First-principles data

r2SCAN with HSE06 band edges run on TiLiF₅ in C2/c, interstitial H atom, under the most favorable growth conditions for the defect finished: energy of formation for net charge +1 with the electron chemical potential at the VBM = -3.81 eV, energy of formation for net charge 0 with the electron chemical potential at the VBM = 1.46 eV, energy of formation for net charge -1 with the electron chemical potential at the VBM = 7.69 eV
r2SCAN with HSE06 band edges run on VAlO₄ in C2/m, Al self-interstitial finished: 300 K emission peak width (FWHM) for capture of a VBM hole by the +2 charge state = 0.59 eV
r2SCAN+rVV10 with HSE06 band edges run on SrCuSb in P63/mmc, O on Sb's site, in the growth that favours it most finished: defect formation enthalpy with the Fermi energy at midgap = 3.69 eV
r2SCAN with HSE06 band edges run on HgMgSi₂P₄ in I-4, C incorporated on the P sublattice, under the most favorable growth conditions for the defect (remark: further charges may be stable) finished: defect formation enthalpy with the Fermi energy at midgap = 2.23 eV
r2SCAN with HSE06 band edges run on Ba3MgTa2O9 in P-3m1, N on O's site, site 3e at 0.5 0 0 finished: free-to-bound emission linewidth at 300 K (electron capture in charge state 0) = 0.67 eV
DFT (r2SCAN) run on PdNiP in P-62m, (10-10) facet, terminated by Pd over P finished: scalar surface stress ½ Tr f (positive if tensile) = 2.2 N/m
DFT (r2SCAN) run on CuSmSi in P6₃/mmc, (0001) facet, terminated by half a plane of Sm over CuSi finished: scalar surface stress ½ Tr f (positive if tensile) = 0.2 N/m
hybrid DFT (HSE06) run on Mn₃Sr₄O₁₀ in Cmce, (001) facet, terminated by half a plane of O over SrMnO₂, from the bulk band edges finished: conduction band minimum below the vacuum level = 3.41 eV